Calculations on gaseous V(vinyl)Cl3 (name: trichloro(vinyl)vanadium) with ωB97X-D3(BJ) yield a largest angle subtended at V by two Cl atoms of 118 °.